When a CrBa2O3F(100) slab in No. 129 (film 7.9 angstroms in thickness) is calculated with r²SCAN+rVV10 (remark: doubtful: it includes the strain energy of another functional's geometry), the surface energy is 1.1 J/m².

When an AgCo(11-20) slab in No. 156 (film 8.1 angstroms in thickness) is calculated with rev-vdW-DF2 (remark: doubtful: it includes the strain energy of another functional's geometry), the surface energy is 1.4 J/m².